Computed values

According to HSE06-D3(BJ)//r2SCAN+rVV10, an inhibitor layer of methanesulfonic acid (bound by MeSO3H + OH* → CH3SO3* + H2O) on a-Al₂O₃ with an OH site density of 7.2 sites/nm² (A = 1.11 nm² per cell) (remark: r2SCAN+rVV10 missed its lab check on layers' densities and losses; one patch of a glass that a learned potential made; the slab has a lower form) has a saturation density of molecules, until sites are exhausted or further molecules bind over 1.0 eV more weakly than the first of 3.6 molecules per nm². According to optB88-vdW//r2SCAN+rVV10, an inhibitor layer of 1,2,4-triazole (bound by triazole → C2H3N3*) on bare Ru(0001) (1.57 nm² cell) (remark: r2SCAN+rVV10 missed its lab check on layers' densities and losses) has a saturation density of molecules, until sites are exhausted or further molecules bind over 1.6 eV more weakly than the first of 4.4 molecules per nm². According to optB88-vdW//r2SCAN+rVV10, an inhibitor layer of benzotriazole (bound by benzotriazole → C6H5N3*) on clean Mo(110) surface (A = 1.54 nm² per cell) (remark: r2SCAN+rVV10 missed its lab check on layers' densities and losses; sensitive to the site) has a saturation density of molecules, until sites are exhausted or further molecules bind over 2.2 eV more weakly than the first of 2.0 molecules per nm². At the RPBE//r2SCAN+rVV10 level, an inhibitor layer of methanesulfonic acid (bound by MeSO3H → CH3SO3* + ½ H2) on pristine (100) surface of TiN (A = 1.78 nm² per cell) (remark: r2SCAN+rVV10 missed its lab check on layers' densities and losses) shows a saturation density of molecules, until sites are exhausted or further molecules bind over 2.0 eV more weakly than the first of 5.6 molecules per nm². At the optB88-vdW//r2SCAN+rVV10 level, an inhibitor layer of aniline (bound by aniline → aniline*) on amorphous HfO2 with 6.7 F per nm² (1.19 nm² cell) (remark: r2SCAN+rVV10 missed its lab check on layers' densities and losses; one patch of a glass that a learned potential made; the slab has a lower form) shows a saturation density of molecules, until sites are exhausted or further molecules bind over 0.5 eV more weakly than the first of 3.3 molecules per nm². At the optB88-vdW//r2SCAN+rVV10 level, an inhibitor layer of methoxytrimethylsilane (bound by SiMe3(OMe) + H* → SiC3H9* + CH4O) on a-SiO₂ with an OH site density of 4.1 sites/nm² (A = 1.45 nm² per cell) (remark: r2SCAN+rVV10 missed its lab check on layers' densities and losses; one patch of a glass that a learned potential made; the slab has a lower form; this layer may not form) shows a saturation density of molecules, until sites are exhausted or further molecules bind over 0.5 eV more weakly than the first of 2.8 molecules per nm². At the optB88-vdW//r2SCAN+rVV10 level, an inhibitor layer of 1,2,4-triazole (bound by triazole → C2H2N3* + ½ H2) on clean Cu(111) surface (A = 1.48 nm² per cell) (remark: r2SCAN+rVV10 missed its lab check on layers' densities and losses) shows a saturation density of molecules, until sites are exhausted or further molecules bind over 0.5 eV more weakly than the first of 5.4 molecules per nm². According to RPBE//r2SCAN+rVV10, an inhibitor layer of butyltrihydroxysilane (bound by Si(nBu)(OH)3 → SiC4H11O3* + ½ H2) on clean W(110) surface (A = 1.48 nm² per cell) (remark: r2SCAN+rVV10 missed its lab check on layers' densities and losses; its electronic state is in doubt) has a saturation density of molecules, until sites are exhausted or further molecules bind over 1.6 eV more weakly than the first of 4.7 molecules per nm². According to r2SCAN+rVV10, an inhibitor layer of trimethoxy(propyl)silane (bound by Si(nPr)(OMe)3 + H* → SiC5H13O2* + CH4O) on a-Ta₂O₅ with an OH site density of 4.7 sites/nm² (A = 1.27 nm² per cell) (remark: this method missed its lab check on layers' densities and losses; one patch of a glass that a learned potential made; the slab has a lower form) has a saturation density of molecules, until sites are exhausted or further molecules bind over 0.5 eV more weakly than the first of 1.6 molecules per nm². According to HSE06-D3(BJ)//r2SCAN+rVV10, an inhibitor layer of aniline (bound by aniline + OH* → C6H6N* + H2O) on hydroxylated monoclinic ZrO₂(1̄11) with 4.5 bridging OH nm⁻² (A = 1.33 nm² per cell) (remark: r2SCAN+rVV10 missed its lab check on layers' densities and losses) has a saturation density of molecules, until sites are exhausted or further molecules bind over 0.5 eV more weakly than the first of 2.3 molecules per nm².